DFT results

DFT (r2SCAN) run on Mg2ZnAl (Cm) finished: resistivity times mean free path along worst axis = 10.2 ×10⁻¹⁶ Ω m²
DFT (r2SCAN) run on In₃PdBa (I4mm, No. 107) finished: resistivity times mean free path along worst axis = 20.8 ×10⁻¹⁶ Ω m²
DFT (r2SCAN) run on IrMg₂Y (Cmcm, No. 63) finished: resistivity times mean free path along worst axis = 23.0 ×10⁻¹⁶ Ω m²
DFT (r2SCAN) run on ScCo2SiB (I4mm) finished: resistivity times mean free path along worst axis = 14.4 ×10⁻¹⁶ Ω m²
r²SCAN+rVV10 run on Fe₂Se (Cmcm, No. 63) finished: resistivity times mean free path along worst axis = 720 ×10⁻¹⁶ Ω m²
DFT (r2SCAN) run on AlGa₃Ag (Pmma, No. 51) finished: resistivity times mean free path along worst axis = 16.3 ×10⁻¹⁶ Ω m²
DFT (r2SCAN) run on Mg2Pt3Ga5 (Cmc21) finished: resistivity times mean free path along worst axis = 23.0 ×10⁻¹⁶ Ω m²
DFT (r2SCAN) run on Hf2TaRh5 (Pbam) finished: resistivity times mean free path along worst axis = 33.6 ×10⁻¹⁶ Ω m²
r²SCAN+rVV10 run on Bi₂Ba₇SbO₂ (I4/mmm, No. 139) finished: resistivity times mean free path along worst axis = 124 ×10⁻¹⁶ Ω m²
DFT (r2SCAN) run on Al₂GaRhSc₃Si₂ (Amm2, No. 38) finished: resistivity times mean free path along worst axis = 30.7 ×10⁻¹⁶ Ω m²
DFT (r2SCAN) run on SnRh₅Mg₂Si₂ (P4/mbm, No. 127) finished: resistivity times mean free path along worst axis = 53.5 ×10⁻¹⁶ Ω m²
DFT (r2SCAN) run on NiLaSb (I4₁md, No. 109) finished: resistivity times mean free path along worst axis = 81.4 ×10⁻¹⁶ Ω m²
DFT (r2SCAN) run on PtPd₃Mn₂ (Cmmm, No. 65) finished: resistivity times mean free path along worst axis = 20.6 ×10⁻¹⁶ Ω m²
DFT (r2SCAN) run on Al₇Au₁₂La₂ (P6̄, No. 174) finished: resistivity times mean free path along worst axis = 28.0 ×10⁻¹⁶ Ω m²
DFT (r2SCAN) run on GaAu₂Mg₅ (Pbam, No. 55) finished: resistivity times mean free path along worst axis = 19.8 ×10⁻¹⁶ Ω m²
r²SCAN+rVV10 run on La2Co3 (P-3m1) finished: resistivity times mean free path along worst axis = 63.1 ×10⁻¹⁶ Ω m², spin polarisation of current = 60 %